Task: estimate the r²SCAN result for F on O's site next to a vacancy of La in hexagonal La2O3 [P-3m1] (remark: F_O–v_La can rearrange into a lower defect).
Answer: metastable ε(-2/-1) − E_v 0.23 eV

Q: What does r²SCAN+rVV10 with HSE06 band edges give for a missing Cd atom (V_Cd) in Cd4Se3S [Pmn21] (lattice site 2a (0 0.16 0), growth environment most favourable for its incorporation) (remark: further charges may be stable)?
A: The formation energy at the VBM for charge state -2 is 3.70 eV.

Q: What does r²SCAN give for a random alloy of In0.65Sc0.35NbO4 [P2/c]?
A: The mean nearest-neighbor Sc–O bond distance is 2.13 Å and the mean nearest-neighbor In–O bond distance is 2.17 Å.

Task: estimate the r²SCAN with HSE06 band edges result for Sr-site La (La_Sr) in SrZn2(AsO4)2 [P21/c] (growth conditions giving the lowest defect formation energy).
Answer: formation energy at the VBM for charge state +1 -2.51 eV and formation energy at the VBM for charge state -1 5.70 eV

Q: What does HSE06 give for Se-site F (F_Se) in rock-salt BaSe?
A: The ε(0/+1) − E_v is 2.77 eV and the E_c − ε(0/+1) is 0.04 eV.

Task: estimate the r²SCAN+rVV10 result for the (10-14) surface of YAgTeS [R-3m] (ending in S over Ag, from the bulk band edges).
Answer: electron affinity (EA) 3.50 eV

Task: estimate the r²SCAN result for the (10-10) surface of YPt2In [P63/mmc] (ending in half a plane of In over YPt2).
Answer: work function φ 3.95 eV

Q: What does r²SCAN+rVV10 with HSE06 band edges give for interstitial H (H_i) in RhTe6I3 [R-3c]?
A: The zero-phonon energy for hole capture at a centre of charge 0 is 1.02 eV, the reorganisation energy λ for hole capture by a centre of charge 0 is 0.37 eV, the free-to-bound emission peak (radiative hole capture, initial q = 0) is 0.65 eV and the emission FWHM at 300 K for hole capture in charge state 0 is 0.34 eV.

Q: What does r²SCAN with HSE06 band edges give for interstitial P in InAlP2 [P-4m2]?
A: The ε(0/+1) − E_v is 1.04 eV, the E_c − ε(0/+1) is 1.23 eV, the ε(-1/0) − E_v is 1.36 eV and the E_c − ε(-1/0) is 0.91 eV.

Q: What does r²SCAN+rVV10 give for a (001) slab of ZnMoTeO6 [P21212] (top layer 2 O, then Mo, from the bulk band edges)?
A: The electron affinity (EA) is 4.89 eV.

Task: estimate the r²SCAN result for Hf-site Ga (Ga_Hf) in HfZrO4 [Pc] (ordered alloy phase) (remark: some electrons of Ga_Hf(-3) may be the host's own; the host may rearrange around Ga_Hf(-3)).
Answer: ε(-3/-1) − E_v 4.52 eV

Q: What does r²SCAN+rVV10 give for a neutral missing Na atom (V_Na) in Na3SbSe3 [P213] (4a position, fractional coordinates 0.08, 0.08, 0.08, sodium-rich environment)?
A: The ΔE_f without atomic relaxation is 3.13 eV.

Q: What does HSE06 give for a random alloy of Lu0.75Y1.25O3 [Ia-3]?
A: The calculated band-gap energy is 5.53 eV.

Q: What does HSE06 give for GeS [P4/nmm]?
A: The calculated single-layer band gap is 1.90 eV.

Task: estimate the r²SCAN+rVV10 result for Bi14Te13S8 [R-3].
Answer: exfoliation energy (E_exf) 17.3 meV/Å^2, E_exf per atom 54 meV per atom and monolayer ionization potential 5.68 eV

Task: estimate the r²SCAN result for a dilute Rh solute in hexagonal Pd2Ge [P-62m] (remark: it replaces Pd).
Answer: dissolution enthalpy under solute-saturated conditions 0.00 eV and relaxation volume ΔV_rel -1.2 Å³ per solute atom

Q: What does HSE06 give for a vacancy–S defect pair (V_N–S_N) in zinc-blende BN (remark: S_N–v_N(-2) can rearrange into a lower defect; S_N–v_N(-2) has rearranged away from the named sites; S_N–v_N can rearrange into a lower defect)?
A: The metastable ε(-2/-1) − E_v is 4.33 eV and the metastable E_c − ε(-2/-1) is 1.46 eV.

Task: estimate the HSE06 result for Ca-site Mg (Mg_Ca) in α-CaH2.
Answer: ε(0/+2) − E_v 1.15 eV and E_c − ε(0/+2) 2.91 eV

Task: estimate the r²SCAN with HSE06 band edges result for Si on Cu's site in Tb3CuSiSe7 [P63] (remark: further charges may be stable).
Answer: ZPL position for electron capture by a center of charge +2 1.36 eV, relaxation energy for electron capture in charge state +2 0.27 eV, average phonon energy ⟨ħω⟩ for electron trapping at a defect of charge +2 26 meV, lower bound on the electron–phonon coupling strength (Huang–Rhys S) for electron capture at defect charge +2 10.5, classical nonradiative multiphonon (NMP) barrier for electron capture in charge state +2 1.09 eV and emission peak energy for radiative electron capture in charge state +2 1.09 eV

Task: estimate the r²SCAN result for the (21-34) surface of La6BiO12 [R-3] (ending in 2 O over LaO).
Answer: work function φ 4.90 eV

Task: estimate the r²SCAN with HSE06 band edges result for a missing Bi atom (V_Bi) in Bi2TeO6 [Cmce] (assuming phase equilibrium with the bulk decomposition products) (remark: further charges may be stable; By its imaginary polar vibration the perfect crystal would distort at 0 K, and these numbers are for the undistorted form).
Answer: formation energy at the VBM for charge state +2 1.95 eV, formation energy at the VBM for charge state +1 2.92 eV, formation energy at the VBM for charge state 0 4.65 eV, formation energy at the VBM for charge state -1 6.05 eV and formation energy at the VBM for charge state -3 7.87 eV

Q: What does r²SCAN with HSE06 band edges give for Mg vacancy in MgGa2O4 [P4122]?
A: The no. of unpaired e⁻ (charge -1) is 1 and the no. of unpaired e⁻ (charge -2) is 0.00.

Task: estimate the HSE06 result for Cl on O's site next to N on O's site in monoclinic ZrO2 [P21/c] (remark: at or just beyond a band edge in HSE06).
Answer: ε(-2/-1) − E_v 5.21 eV and E_c − ε(-2/-1) 0.00 eV

Q: What does r²SCAN with HSE06 band edges give for interstitial H (H_i) in FeSi-type RuSi (growth conditions giving the lowest defect formation energy) (remark: further charges may be stable)?
A: The formation energy at the VBM for charge state +1 is 1.11 eV.

Task: estimate the r²SCAN result for a random alloy of IrY0.267Al0.733 [Pm-3m].
Answer: heat of formation -0.86 eV/atom

Q: What does r²SCAN with HSE06 band edges give for Cu on Ti's site in rhombohedral BaTiO3 [R3m] (in the growth that favours it most) (remark: further charges may be stable)?
A: The formation energy at the VBM for charge state -1 is 2.60 eV, the formation energy at the VBM for charge state -2 is 4.18 eV and the formation energy at the VBM for charge state -3 is 6.97 eV.

Q: What does r²SCAN+rVV10 give for a (100) slab of HgZn3Te4 [Pmn21] (top layer Te, then 2 Zn, from the bulk band edges)?
A: The electron affinity (EA) is 4.00 eV.

Task: estimate the r²SCAN+U result for a (010) slab of SrCo2(PO4)2 [P-1] (top layer O, then Co).
Answer: magnetic moment within the atomic spheres of the uppermost Co atoms 2.48 Bohr magnetons

Task: estimate the r²SCAN with HSE06 band edges result for a missing Se atom (V_Se) in Zn5Se4S [R3m] (lattice site 3a (0 0 0.95), growth environment most favourable for its incorporation) (remark: further charges may be stable).
Answer: formation energy at the VBM for charge state +2 -0.44 eV, formation energy at the VBM for charge state +1 1.29 eV, formation energy at the VBM for charge state 0 2.12 eV, formation energy at the VBM for charge state -1 4.43 eV and formation energy at the VBM for charge state -2 6.56 eV

Task: estimate the r²SCAN with HSE06 band edges result for interstitial N in Mg2NF [I41/amd] (in the growth that favours it most).
Answer: formation energy with the Fermi level at midgap 3.75 eV

Task: estimate the r²SCAN with HSE06 band edges result for Rb-site Sr (Sr_Rb) in RbHSO4 [Pc] (Wyckoff position 2a (0.25, 0.42, 0.33)) (remark: further charges may be stable).
Answer: no. of unpaired e⁻ (charge +1) 0.00 and no. of unpaired e⁻ (charge 0) 1

Q: What does r²SCAN give for HfZr3O8 [I-42m]?
A: The atomisation energy per atom including spin-orbit effects is 7.52 eV/atom.